We ran r2SCAN on BaRh2P2 (I4/mmm) and found that its density ρ is 6.78 g/cc, its energy relative to the most stable decomposition products is -95 meV per atom, its E_coh per atom is 5.04 eV per atom and its density of states at the Fermi level is 0.65 per eV per atom.
We ran r2SCAN on Y3Ge4 (Cmcm) and found that its V/N is 22 A^3/atom.